Ge2In3Mg3Pt (space group #189) by r²SCAN → wavelength (dip in reflectance) 530 nm, reflectance (dip in reflectance) 59 %
Hf2ScTe4 (space group #12) by r2SCAN+rVV10 → wavelength (dip in reflectance) 640 nm, reflectance (dip in reflectance) 28 %
Sr3Zn3Si (space group C2/m) by r²SCAN → wavelength (dip in reflectance) 490 nm, reflectance (dip in reflectance) 43 %
AlSi2Sr2 (space group #12) by r²SCAN → wavelength (dip in reflectance) 730 nm, reflectance (dip in reflectance) 33 %
InMg3Zn2 (space group #123) by r²SCAN → wavelength (dip in reflectance) 600 nm, reflectance (dip in reflectance) 74 %
Ir6Sc5Ti (space group #71) by r²SCAN → wavelength (dip in reflectance) 460 nm, reflectance (dip in reflectance) 37 %
ordered YZn2Ga0.5Al1.5 (space group #115) by r²SCAN → wavelength (dip in reflectance) 420 nm, reflectance (dip in reflectance) 54 %
Pd4GeSe8 (space group R-3m) by r²SCAN → wavelength (dip in reflectance) 440 nm, reflectance (dip in reflectance) 47 %
NbPtRuZn (space group #119) by r²SCAN → wavelength (dip in reflectance) 600 nm, reflectance (dip in reflectance) 55 %
NbVMoRu (space group P4mm) by r²SCAN → wavelength (dip in reflectance) 420 nm, reflectance (dip in reflectance) 56 %
ClLa3N2 (space group #194) by r²SCAN → wavelength (dip in reflectance) 530 nm, reflectance (dip in reflectance) 8 %
AlMgNi (space group #74) by r²SCAN → wavelength (dip in reflectance) 440 nm, reflectance (dip in reflectance) 52 %
Y2RuRhZn (space group Imm2) by r²SCAN → wavelength (dip in reflectance) 520 nm, reflectance (dip in reflectance) 45 %
MgMo6S8 (space group #148) by r²SCAN → wavelength (dip in reflectance) 490 nm, reflectance (dip in reflectance) 37 %
HgPdPr (space group #189) by r²SCAN → wavelength (dip in reflectance) 480 nm, reflectance (dip in reflectance) 43 %
Ga2Pt4ScZr (space group #187) by r²SCAN → wavelength (dip in reflectance) 550 nm, reflectance (dip in reflectance) 37 %
TaFeCoAl (space group F-43m) by r²SCAN → wavelength (dip in reflectance) 670 nm, reflectance (dip in reflectance) 45 %
EuGa2Al2 (space group I4/mmm) by r²SCAN → wavelength (dip in reflectance) 640 nm, reflectance (dip in reflectance) 50 %
ullmannite-type PdSbTe by r²SCAN → wavelength (dip in reflectance) 570 nm, reflectance (dip in reflectance) 49 %
B2K3O6Sr (space group #164) by r²SCAN → wavelength (dip in reflectance) 680 nm, reflectance (dip in reflectance) 2 %
Co5PdS8 (space group #216) by r²SCAN → wavelength (dip in reflectance) 390 nm, reflectance (dip in reflectance) 38 %
Ga6IrSr (space group #123) by r²SCAN → wavelength (dip in reflectance) 480 nm, reflectance (dip in reflectance) 48 %
LiGe (space group I41/amd) by r²SCAN → wavelength (dip in reflectance) 520 nm, reflectance (dip in reflectance) 54 %
Al6ScY2 (space group #191) by r²SCAN → wavelength (dip in reflectance) 540 nm, reflectance (dip in reflectance) 49 %
LaN2Rh2Sr (space group #115) by r²SCAN → wavelength (dip in reflectance) 600 nm, reflectance (dip in reflectance) 43 %
BaPd2InSi (space group P4/nmm) by r²SCAN → wavelength (dip in reflectance) 650 nm, reflectance (dip in reflectance) 60 %
BaGaZn (space group #2) by r²SCAN → wavelength (dip in reflectance) 520 nm, reflectance (dip in reflectance) 44 %
Cu3Zn2Al2 (space group R-3m) by r²SCAN → wavelength (dip in reflectance) 610 nm, reflectance (dip in reflectance) 50 %
In2MnSc6 (space group #189) by r²SCAN → wavelength (dip in reflectance) 540 nm, reflectance (dip in reflectance) 41 %
AgPdY (space group #107) by r²SCAN → wavelength (dip in reflectance) 540 nm, reflectance (dip in reflectance) 30 %
AsRh5Ti (space group #123) by r²SCAN → wavelength (dip in reflectance) 690 nm, reflectance (dip in reflectance) 52 %
AuIrTi (space group #12) by r²SCAN → wavelength (dip in reflectance) 460 nm, reflectance (dip in reflectance) 50 %